Simulation summary

When Ag2SeS in P-4m2 is calculated with G₀W₀@r2SCAN, the electron IMFP at 5 eV (G0W0) is 2.9 nm, the G0W0 hole lifetime at 2 eV is 1.4 fs and the hole λ_inel (2 eV, G₀W₀) is 0.7 nm.
We ran Boltzmann transport with scattering in proportion to the density of states (r2SCAN's bands fitted to HSE06's, with spin-orbit coupling) on rhombohedral KSbTe₂ in No. 166 (temperature: 600, bands: hse06, doping: 21) and found that its thermoelectric power for 10²¹ holes/cm³ at 600 K assuming a relaxation time inversely proportional to the density of states is 167 μV K⁻¹.
When Ag3PS4 in Pmn21 is calculated with r2SCAN+rVV10, the calculated density is 4.80 g/cc, the energy relative to competing phases is -16 meV atom⁻¹ and the E_coh per atom is 3.42 eV per atom.
When monoclinic NaCaTiV₃Co₄Sb₆ in No. 6 is calculated with r2SCAN, the E_f is -0.41 eV per atom.
When tetragonal CuIn₃P₂Te₂ in No. 115 is calculated with r2SCAN+rVV10, the calculated density is 5.46 g/cc, the energy relative to competing phases is 12 meV atom⁻¹ and the E_coh per atom is 3.35 eV per atom.
When rhombohedral ThMgAsN in No. 166 is calculated with r2SCAN, the elastic shear modulus is 56 GPa and the modulus of elasticity is 139 GPa.
When HoHCl2 in P63/mmc is calculated with r2SCAN+rVV10, the E_f is -2.13 eV per atom.
When CdI in P63/mmc is calculated with HSE06+D3, the total magnetic moment per atom is 0.00 Bohr magnetons per atom.
We ran r2SCAN+rVV10 on CsRbKSb in F-43m and found that its atomic volume is 40.9 Å³/atom.
When HfTaC2 in R-3m is calculated with r2SCAN, the total magnetic moment per atom is 0.00 Bohr magnetons per atom.
We ran r2SCAN on tetragonal Hf₃ReRh₂ in No. 123 and found that its atomic volume is 17.2 Å³/atom.
When GeSiC2 in P3m1 is calculated with r2SCAN, the E_f is 0.06 eV per atom.
When a (01-18) slab of rhombohedral Ca₃YO₄ in No. 166 is calculated with r2SCAN, the E_surf is 0.72 J m⁻².
We ran r2SCAN+rVV10 on Ga2SbAs in Pmn21 and found that its E_f is -0.28 eV per atom.
When tetragonal BeCdSn₂P₄ in No. 82 is calculated with DD-r2SCANH with spin-orbit coupling, the calculated E_gap is 1.59 eV.
We ran HSE06 on orthorhombic CsAgCuNbTe₄ in No. 40 and found that its calculated E_gap is 1.68 eV.
We ran r2SCAN on rhombohedral Ho₃Mn₂Ni₇ in No. 166 and found that its atomic volume is 14.6 Å³/atom.
When tetragonal MgCd₄Te₅ in No. 119 is calculated with r2SCAN+rVV10, the E_f is -0.62 eV per atom.
When orthorhombic PbCdSiSe₄ in No. 43 is calculated with r2SCAN+rVV10, the elastic shear modulus is 16 GPa and the modulus of elasticity is 42 GPa.
When a (20-1) slab of monoclinic TiTaO₃N in No. 4 is calculated with r2SCAN, the E_surf is 1.49 J m⁻².
We ran r2SCAN on SmEr9Bi2Pt2Sn7Ge2SiO42 in C2/m and found that its B_0 is 199 GPa.
We ran r2SCAN+rVV10 on trigonal tin(IV) sulfate in No. 147 and found that its highest zone-centre vibrational wavenumber excluding the longitudinal-optical (LO) shift is 1420 1/cm, its position of the strongest Raman peak between 120 and 400 cm⁻¹ is 357 1/cm, its differential Raman cross-section per unit volume of the most intense peak between 120 and 400 cm⁻¹ is 278.7 10⁻⁹ per cm and steradian, its peak area of the strongest Raman mode in the 120–400 cm⁻¹ region normalized to the area of the entire spectrum is 53 % and its differential Raman cross-section per unit volume summed over all non-LO lines between 120 and 400 cm⁻¹ is 345.0 10⁻⁹ per cm and steradian.
When (NH4)2SiF6 in I4/m is calculated with rev-vdW-DF2, the total magnetic moment per atom is 0.00 Bohr magnetons per atom.
When a (0001) slab of ternary skutterudite Ge₃Ir₂Se₃ in No. 148 is calculated with r2SCAN, the E_surf is 1.04 J m⁻².
We ran r2SCAN on rhombohedral indium(III) fluoride in No. 167 (remark: or more) and found that its smallest vertical gap to the next band up among states near the conduction band edge is 5.00 eV and its splitting between the lowest and next conduction bands at the conduction band minimum is 5.00 eV.
When monoclinic Ta₅Se₈ in No. 12 is calculated with Meep, on r2SCAN+rVV10, the dense-line contrast of the mask is 97.2 % and the mask ΔBF between two pitches is 5.6 nm.
When a (30-31) slab of hexagonal SrAg₄Au in No. 187 is calculated with r2SCAN, the E_surf is 0.87 J m⁻².
We ran Boltzmann equation in PET-MAD, on a structure that the potential relaxed and DFT didn't on tetragonal yttrium lithium fluoride in No. 125 (temperature: 300) and found that its isotropic average of the lattice thermal conductivity κ_l at room temperature from MLP-based BTE calculations is 7.40 W/(m·K), its κ_ph at room temperature along the most thermally conductive direction, from the BTE using a machine learning potential (MLP) is 8.86 W/(m·K), its lowest directional lattice thermal conductivity at room temperature from the Boltzmann transport equation with a machine-learning interatomic potential is 4.48 W/(m·K), its κ_ph anisotropy ratio (max/min, 300 K, MLFF + BTE) is 1.98, its mean lattice contribution to the thermal conductivity at room temperature with all elements monoisotopic (Boltzmann equation, machine-learnt potential) is 7.42 W/(m·K) and its mean relative phonon linewidth at room temperature (BTE, machine-learning potential) is 2.70 %. In the lab, LiYF4 (I41/a) shows a thermal conductivity of 6 W/(m K) (single crystal).
When monoclinic LiAlSiS₄ in No. 7 is calculated with r2SCAN+rVV10, the E_f is -1.13 eV per atom.
When orthorhombic CuGaAlF₇ in No. 74 is calculated with r2SCAN+D4, the E_f is -2.89 eV per atom.
We ran Boltzmann equation in r2SCAN+rVV10 on Ba2AuAs in Cmcm and found that its Wigner coherence term as a fraction of the total lattice thermal conductivity at room temperature (r2SCAN, Boltzmann transport) is 6.70 % and its mean relative phonon linewidth at room temperature (BTE, r2SCAN) is 2.98 %.
When Sr2LaO3 in P-3m1 is calculated with r2SCAN, the minimum plasma energy over polarizations is 0.84 eV, the ω_p,mid/ω_p,max (principal values) is 1, the solar-weighted absorptance of a planar surface is 60 %, the daylight transmittance at a film thickness of 10 nm is 89 %, the −ε_1/ε_2 at 633 nm is 1.05 and the R at 633 nm is 45 %.